Calculated properties

We ran r2SCAN on the (110) surface of CsCl-type CaPd (space group Pm-3m) and found that its surface energy is 0.78 J/m².
When the (11-23) surface of Sc2SiBSe (space group P-6m2) is calculated with r2SCAN, the surface energy is 1.40 J/m².